Computed values

At the DFT (r2SCAN) level, NaCaCuF6 (No. 163) shows a Ca quadrupolar coupling magnitude of 3.39 MHz, a Ca NQR frequency ν_NQR (highest line) of 0.727 MHz, a main component Vzz of the EFG tensor at Cu of -0.35 ×10²¹ V/m², a Cu quadrupolar asymmetry parameter ηQ of 0.00, a Cu quadrupolar coupling magnitude of 1.87 MHz and a Cu NQR frequency ν_NQR (highest line) of 0.935 MHz. At the r2SCAN+rVV10 level, NaSnSb (No. 186) shows a main component Vzz of the EFG tensor at Na of -0.01 ×10²¹ V/m², a main component Vzz of the EFG tensor at Sn of -12.7 ×10²¹ V/m², a Sn quadrupolar asymmetry parameter ηQ of 0.00, a main component Vzz of the EFG tensor at Sb of -8.32 ×10²¹ V/m², a Sb quadrupolar asymmetry parameter ηQ of 0.00 and a Sb quadrupolar coupling magnitude of 109 MHz. According to r2SCAN+rVV10 shifted to the HSE06 gap, CsNpBr6 (No. 15) has a refractive index in the long-wavelength limit of 2.06, a high-frequency dielectric constant ε∞ of 4.26, a refractive index n (λ = 589 nm) of 2.32, a birefringence in the long-wavelength limit of 0.024, a birefringence at 589 nm of 0.073 and an energy at which direct absorption first reaches 1 per micrometre of 1.89 eV. According to r2SCAN+U, NaCo(CO3)(PO4) (P21) has a ⟨V_Bader⟩(Na) of 9.0 Å3, a ⟨V_Bader⟩(Co) of 7.0 Å3, a ⟨V_Bader⟩(C) of 3.3 Å3, a ⟨V_Bader⟩(P) of 2.8 Å3 and a ⟨V_Bader⟩(O) of 15.3 Å3. At the r2SCAN+rVV10 level, Na2YPaTe4 (P2/m) shows an Y 4d orbital occupancy per atom of 1.9, a Pa 6d orbital occupancy per atom of 2.5, a Pa 5f orbital occupancy per atom of 1.9, a protactinium 5f band centre (filled states only, Fermi level at zero) of -0.83 eV, a Te 5s orbital occupancy per atom of 1.7 and a tellurium 5s band centre (filled states only, Fermi level at zero) of -11.75 eV. According to r2SCAN with spin–orbit coupling, LiNO2·H2O (P21/c) has a r2SCAN band gap with spin-orbit coupling of 3.24 eV. According to DFT (r2SCAN), Ca2Mg3Ir2 (No. 12) has a second-order elastic constant C46 of 2.2 GPa. At the r2SCAN+rVV10 level, Tl2PbAuBr6 (No. 2) shows a hull distance of 93 meV per atom, an atomization energy per atom of 2.73 eV atom⁻¹, a calculated density of 6.43 g cm⁻³ and a heat of formation with spin-orbit effects included of -0.618 eV atom⁻¹. At the r2SCAN+U level, babingtonite (Ca2Fe2Si5O14(OH)) shows a shortest H–O distance of 1.01 Å, a shortest Si–O distance of 1.59 Å, a shortest Fe–O distance of 1.94 Å and a shortest Ca–O distance of 2.28 Å. At the r2SCAN+rVV10 level, Y3BBi (No. 65) shows a Bader partial charge averaged over Y sites of 1.45 e, a Bader partial charge averaged over B sites of -2.48 e and a Bader partial charge averaged over Bi sites of -1.86 e. According to r2SCAN+U+rVV10, KTlMnBr4 (P21/m) has a hull distance of 45 meV per atom, a calculated density of 4.42 g cm⁻³ and a heat of formation with spin-orbit effects included of -1.321 eV atom⁻¹. At the DFT (r2SCAN) level, BaPuO4 (No. 57) shows a Pu-site μ_spin magnitude (incl. SOC) of 1.71 μB and a net spin magnetic moment including spin–orbit interaction of 1.88 μB per formula unit. At the hybrid DFT (HSE06) level, C12H12N4O2S (No. 2) shows a calculated Eg of 2.98 eV. At the r2SCAN shifted to the HSE06 gap level, BaCa2WN4 (Pmn21) shows an energy at which direct absorption first reaches 1 per micrometre of 3.77 eV, a calculated absorption onset relative to the band gap of 0.21 eV, an energy at which direct absorption first reaches 10 per micrometre of 4.02 eV, a direct optical absorption coefficient α at λ = 589 nm of 0.00 per μm and a maximum theoretical PV efficiency for a 0.5-micrometer-thick absorber (direct absorption only) of 0.4 %. At the r2SCAN+rVV10 level, CsAg2PS4 (No. 23) shows a volume per atom of 25.1 Å^3/atom. At the DFT (r2SCAN) level, LaZrPt (No. 129) shows a worst-axis resistivity scaling figure of merit ρ0 × λ of 14.4 ×10⁻¹⁶ Ω m².